According to MVS, cubic perovskite strontium ferrate(IV) has a largest spin moment on one atom of 3.450 μB. Measurements on it find an ordered moment of 2.7 μB (perovskite, for Fe, 77 K, helical spin structure).
According to hybrid DFT (HSE06), neutral Se(Nb) in Na3 Nb1 S2 Se2 (Fmm2) (relative to the pure elements, supercell of 32 atoms) has a formation energy of 4.60 eV.